Calculated properties

Crystal & Space group & System & Functional & Remark & Lattice thermal conductivity at 300 K (free paths limited by boundaries to 20 nm) [W/(m K)] & Lattice thermal conductivity at 300 K (free paths limited by boundaries to 100 nm) [W/(m K)] & Lattice thermal conductivity at 300 K (free paths limited by boundaries to 1000 nm) [W/(m K)] \\
\hline
4H-SiC & P63mc & Se on C's site, 4H polytype, hexagonal (h) C site, charge +2, no free-carrier scattering, 1e20 defects/cm³, averaged over directions & HSE06 (partly with r2SCAN force constants) + T-matrix and Boltzmann transport & the same calculation in r2SCAN missed its lab check on dopants that give free carriers; the defect's scattering is probably a little low & 24.9 & 51.4 & 87.8 \\